Calculated properties

With SevenNet-l3i5 (machine-learned potential), we obtain for Ca3 O12 Ru2 Zn5 [R32, No. 155] (remark: doubtful: the cell and its end members may not have kept one structure) an energy of mixing from Ca4RuO6 and Zn4RuO6 in the R-3c structure of 8.926 meV/atom.